Computed values

Within r²SCAN, Cu2SiS2Se [Imm2] is found to have an electron effective mass of 0.33 m₀.